Simulation summary

At the r2SCAN level, ZnSc₂B₆ [Cmmm, #65] shows a ρph(300 K) along the best-conducting direction (r2SCAN, SOC-corrected where applicable) of 7.74 micro-ohm cm.

At the r2SCAN level, Mo₄LiN₅ [R3m, #160] shows an ω_log of 29.8 meV, a clean-limit London penetration depth (r2SCAN) of 93 nm, a ξ0 (clean limit, r2SCAN) of 6 nm, a superconducting gap variation over the Fermi surface (r2SCAN) of 71 % and a r2SCAN-calculated λ × mean-squared phonon energy of 1633 meV².

According to r2SCAN, ScB₁₂ [I4̄2m, #121] has a K0 of 223 GPa.

At the G0W0 from r2SCAN level, Al₃Ga₃Zn [R3, #146] (start: r²SCAN) shows an inelastic lifetime τ of 2 eV electrons in the G0W0 approximation of 13.7 fs, an electron inelastic mean free path λ at 2 eV in the G0W0 approximation of 21.0 nm, a quasihole lifetime at 2 eV from one-shot GW of 11.8 fs, a hole λ_inel (2 eV, G₀W₀) of 16.3 nm and an electron inelastic mean free path λ at 5 eV in the G0W0 approximation of 4.1 nm.

According to HSE06, BeSbAs [P4₁2₁2, #92] has a computed electronic band gap of 1.55 eV.

According to r2SCAN, from the Fermi surface, Pt3Al4Si4 [Ibam] has an average Drude plasma frequency of 3.13 eV.

According to r2SCAN, Al₄LaNaSi₄ [P4/mmm, #123] has an E_form of -0.22 eV/atom.

According to r2SCAN with the coupling to phonons, SnGaSr [P6̄m2, #187] has a r2SCAN Sommerfeld coefficient of 2.78 mJ/(mol K²).

According to r2SCAN, Sc₂AsSe [R3̄m, #166] has a K0 of 88 GPa.

At the r2SCAN level, the (110) surface of Ca3Cr2Si3O12 [Ia-3d] shows a specific surface energy of 1.80 J m-2.

According to AMSET without the carriers' screening of phonons (r2SCAN's bands fitted to HSE06's, with spin-orbit coupling), ordered Hg₀.₅Zn₀.₅Se [Pna2₁, #33] (temperature: 600, bands: hse06, carriers: electrons, doping: 19) has an AMSET-calculated electron mobility μe at 600 K of 221 cm²/Vs, an electron mobility μe at 600 K along the second-highest-mobility axis (AMSET) of 219 cm²/Vs, a fraction of electron scattering due to polar phonons in the pure crystal at 600 K of 98 %, a polar optical phonon scattering rate of electrons in the pure crystal at 600 K of 79.4 per ps, an AMSET carrier mobility at an n-type doping level of 10¹⁹ cm⁻³ and T = 600 K of 162 cm²/Vs and an electron conductivity σn at 600 K (10¹⁹ electrons/cm³, AMSET) of 259 S/cm.

According to r2SCAN, MoNb₄Ti₃C₈ [P4̄m2, #115] has a D_calc of 6.85 g/cc, an atomization energy per atom of 7.35 eV/atom and a total DOS at the Fermi energy of 0.353 per eV per atom.